According to GGA-PBEsol, the C54 TiSi2 (131) twin boundary with Cl substituting for Si (1.37 nm⁻² solute, setting a < b < c) (remark: not checked against measurements) has a segregation energy from the same sort of site in bulk TiSi2 (negative if bound) (most stable site) of -0.28 eV. At the r²SCAN level, an O atom (bonded to 3 In and 1 Zn; 2.55 Å from the defect) at an O vacancy holding two H (charge +2; as one H on metal and a hydroxyl; the missing O was bonded to 3 In and 1 Zn; nearest metals In at 2.0 Å, In at 2.5 Å, In at 2.6 Å, Zn at 2.6 Å and In at 3.6 Å) in amorphous indium gallium zinc oxide with an atomic ratio of In:Ga:Zn = 5:1:3 (remark: not checked against measurements; a learned potential made the glass; without the cell's charged background, about 0.2 eV higher per unit of positive charge; with the core hole its sign may differ) shows an initial-state O 1s binding-energy shift (relative to its element's mean in the defect-free film) of 0.33 eV and an initial-state O 1s binding-energy shift (relative to the same atom without the defect) of 0.39 eV. At the CCSD(T)//PBE0-D3(BJ) level, the gas-phase reaction CH3CH(CH3)NCHCHO → CH3CHCH2 + NHCHCHO (remark: not checked against measurements) shows a reaction enthalpy at 298 K of 94.2 kJ/mol. According to GGA-PBEsol, perovskite-structured SrTiO3 (film orientation: (111), biaxial strain: -2%, SG: P-1) (remark: not checked against measurements) has a theoretical band gap of 1.98 eV. According to r2SCAN+rVV10//rev-vdW-DF2, the reaction Ru(acac)3(g) + 3/4 AlH3(N(CH3)3)(g) → Ru(s) + 3/4 AlH3(g) + Hacac(g) + 19/4 C2H4(g) + 2 CO2(g) + 3/4 HCN(g) (Hacac: acetylacetone (enol), acac: acetylacetonate) (remark: this method missed its lab check, putting depositions too far uphill) has an electronic reaction energy of 5.83 eV, a reaction free energy with each gas at 1 bar (200 °C) of -0.46 eV, a reaction free energy with each gas at 1 bar (300 °C) of -1.64 eV and a reaction free energy with each gas at 1 bar (400 °C) of -2.80 eV. According to optB88-vdW//rev-vdW-DF2, the reaction Al(CH3)3F* + MoO2F* → Al(CH3)2F* + MoO2(CH3)F* on Mo(110) (remark: this method puts whole depositions too far uphill; a pose with a barely broken bond is lower) has a reaction energy (each species adsorbed separately) of -0.47 eV. At the ωB97M-V//ωB97X-D3(BJ) level, the gas-phase dissociative electron attachment e⁻ + Si(tBu)F3 → Si(tBu)F2⁻ + F (remark: not checked against measurements) shows a thermochemical threshold energy at 0 K of 5.19 eV. According to RPBE//rev-vdW-DF2, the surface reaction CH3C_ads → CH2C_ads + H_ads on single-crystal Rh(111) (remark: not checked against measurements) has a reaction energy (each species adsorbed separately) of 0.42 eV. At the ωB97M-V//ωB97X-D3(BJ) level, the gas-phase dissociative electron attachment e⁻ + SnH(OMe)3 → SnH(OMe)2⁻ + OCH3 (remark: not checked against measurements) shows a thermochemical threshold energy at 0 K of 0.63 eV. At the PBE0-D3(BJ)//ωB97X-D3(BJ) level, the gas-phase dissociative electron attachment e⁻ + Co(CO)(NO)(CNMe) → Co(CO)(CNMe) + NO⁻ (CNMe: methyl isocyanide) (remark: not checked against measurements; the double hybrid and the other functionals disagree) shows a thermochemical threshold energy at 0 K of 1.60 eV. At the B3LYP-D4/C-PCM with 12 explicit outer waters level, aqueous-phase [PtCl2(OH)3(H2O)]− (oct., spin mult. 1) shows a mean bond length from Pt to Cl of 2.365 Å, a mean bond length from Pt to hydroxide of 2.007 Å, a mean bond length from Pt to water of 2.069 Å, a number of hydrogen bonds donated to the outer waters of 4 and a number of hydrogen bonds accepted from the outer waters of 7. At the binary-encounter-Bethe (BEB) theory on Hartree-Fock orbitals with an ωB97M-V threshold level, gaseous Ti(GeH3)Cl3 (name: trichloro(germyl)titanium) (remark: not checked against measurements; Hartree-Fock's electronic state may differ from DFT's) shows a total electron-impact ionization cross section at 10 eV of 0.0410 Å², a total electron-impact ionization cross section at 12 eV of 0.290 Å², a total electron-impact ionization cross section at 15 eV of 1.77 Å², a total electron-impact ionization cross section at 20 eV of 5.99 Å², a total electron-impact ionization cross section at 30 eV of 11.4 Å² and a total electron-impact ionization cross section at 50 eV of 15.5 Å². At the r2SCAN+rVV10 level, a wurtzite Al0.67Sc0.33N(0001) thin-film capacitor with its top and bottom Au(111) electrodes shorted together (monodomain ferroelectric 8 cation layers thick, fcc Au strained to be commensurate with it, less abundant cation ordered into zigzag chains, sharp interfaces) (remark: the same calculation in HSE06 missed its lab check; an electrode reconstructed) shows an electron barrier (interface that the polarization points away from) of 2.14 eV, an electron barrier (interface that the polarization points toward) of 1.42 eV, a hole barrier (interface that the polarization points away from) of 0.93 eV and a hole barrier (interface that the polarization points toward) of 1.65 eV. According to ωB97X-D3(BJ), the gas-phase reaction CH3CH2SH + SiH(NH2)3 → H2 + Si(NH2)3(SCH2CH3) (second reactant: a molecular model of a hydride on nitride; surface modeled: silicon nitride) has a H-H distance (new bond in the first product) of 0.76 Å, a H-H Mayer bond order (new bond in the first product) of 1.00, a Si-S distance (new bond in the second product) of 2.13 Å, a Si-S Mayer bond order (new bond in the second product) of 1.13 and a Hirshfeld charge on the Si in the second product of 0.41 e. At the r2SCAN+rVV10 level, a 5-layer stack of MoS2 in AbA BcB CaC AbA CaC stacking (sites lettered from the bottom, anions in capitals) (remark: not checked against measurements) shows an interlayer binding energy (per interface) of 22.13 meV/Å². According to HSE, one added water molecule (whole or as two hydroxyls) in amorphous In-Ga-Zn oxide (In:Ga:Zn = 2:1:1) (at a site beside a void where it rests at charge 0 as two hydroxyls, with O bonded to Ga at 1.99 Å, In at 2.17 Å, In at 2.49 Å, and O bonded to In at 2.04 Å, In at 2.15 Å) (remark: a learned potential made the glass; not checked against measurements, and a related check on crystals missed; one site in one model) has an energy as two hydroxyls less that as the whole molecule of -0.60 eV. At the HSE06 ΔSCF on r2SCAN geometries level, Ga on Ge's site next to a vacancy of O in rutile GeO2 [P42/mnm] (charge +1, atom: Ga with 5 O at 1.83 to 1.93 Å, part of the defect) (remark: such values missed their lab check, which had only other elements) shows a core-level Ga 2p binding-energy shift (relative to Ga on Ge's site at charge -1) of 1.25 eV. At the ωB97X-D3(BJ) level, gaseous ZrCl(OH)⁺ (doublet, cation of: chloro(hydroxo)zirconium) shows a Zr-Cl distance of 2.267 Å, a Zr-O distance of 1.843 Å and a Cl-Zr-O angle of 113 degrees. At the HISS level, a Si vacancy defect near the (001) Si/Si4O5N2 interface (8.9 Å deep on the Si side of interface 2, 4 Si bonds at the site) (remark: one site in one model; a nearby site is lower; a lower state of another sort isn't counted; a broken-symmetry spin state; the same calculation in HSE06 missed its lab check) shows an effective correlation energy U (charge +1) of 0.17 eV and an effective correlation energy U (charge 0) of 0.86 eV. According to HSE06 ΔSCF, a Zr atom (bonded to 7 O at 2.03 to 2.50 Å; 3.0 Å from the defect's centre; 3.6 Å into the orthorhombic Hf0.5Zr0.5O2 from the interface) at interstitial H (charge +1; 4.0 Å into the orthorhombic Hf0.5Zr0.5O2 from the interface) in a stack of layer of (100)-oriented o-Hf0.5Zr0.5O2 with an amorphous SiO2 underlayer (remark: atoms' shifts narrowly missed their lab check; one small model of the interface; the alloy is an ordered stand-in) has a core-level Zr 3d binding-energy shift (relative to the mean line inside the orthorhombic Hf0.5Zr0.5O2 without the defect) of 0.08 eV. According to PBEsol on rescaled r2SCAN geometries, cleavage through a sheet of Zn on Al sites in the (111) plane of cubic aluminum [Fm-3m] (Zn areal density 3.63 nm⁻², i.e. 1 per 4 in-plane primitive cells, uncharged cell, interlayer spacing 2.30 Å at the cut) (remark: not checked against measurements) has a relaxed work of separation (both faces together) of 1.917 J/m². At the HSE06 on r2SCAN geometries level, an In atom (bonded to 6 O; to 5 O without the defect; 3.79 Å from the defect) at an O vacancy holding two H (charge 0; as two H on metals; the missing O was bonded to 3 In; nearest metals In at 1.9 Å, In at 2.1 Å, In at 2.1 Å, In at 3.7 Å and In at 3.7 Å) in amorphous In-Ga-O with In:Ga = 3:1 (remark: such values missed their lab check, which had only other elements; a learned potential made the glass) shows a quadrupole coupling C_Q of ¹¹⁵In of -385 MHz. At the r2SCAN-D4//ωB97X-D3(BJ) level, the gas-phase dissociative electron attachment e⁻ + InMe3 → InMe2 + CH3⁻ (remark: not checked against measurements) shows a thermochemical threshold energy at 0 K of 2.55 eV. According to HSE, V_O near the a-SiO2/a-InGaZnO4 interface, model 2 (0.5 Å into the amorphous InGaZnO4 from interface 2, total charge 0, reaction: among the atoms of the O vacancy + H2, a step that breaks In-Si, Zn-O and H-H and forms In-O, In-O, In-O, In-H, Zn-O, Zn-O and Si-H) (remark: one path at one site in one model; not checked against measurements) has an energy of the initial state relative to the neutral site alone and H2 in the gas of 0.44 eV and an energy of the final state relative to the neutral site alone and H2 in the gas of -0.49 eV.